PBE0@PBE run on LiI (lithium iodide) in Fm-3m finished: calculated band gap Eg = 6.01 eV; vs experiment: band gap = 6.1 eV (rock salt, mostly low-temperature values)
CHGNet 0.3.0 (machine-learned potential) run on Cd3S2Te in P3m1, under biaxial strain of -2% in the (0001) plane finished: elastic strain energy = 3.547 meV/atom, avg. in-plane stress (+ = tension) = -0.873 GPa